Simulation summary

SiV3 (Pm-3n, No. 223), random vacancies on the Si sublattice, defect concentration 25% on the Si sublattice, 6.2 per 100 sites overall, FM starting configuration, frozen lattice, orientationally averaged
functional: PBEsol + Kubo-Greenwood
remark: may be somewhat high, as the method gives the perfect crystal a resistivity too; many defects may have changed form on relaxing
residual electrical resistivity of the up-spin subband alone (initial moments taken as spin up): 200 μΩ cm
spin-down residual resistivity (spin antiparallel to the initial moments): 200 μΩ cm

Ni2Si (Pnma, No. 62), nickel atoms randomly occupying silicon lattice sites, defect concentration 19% on the Si sublattice, 6.2 per 100 sites overall, FM starting configuration, frozen lattice, orientationally averaged
functional: PBEsol + Kubo-Greenwood
residual electrical resistivity of the up-spin subband alone (initial moments taken as spin up): 160 μΩ cm
spin-down residual resistivity (spin antiparallel to the initial moments): 160 μΩ cm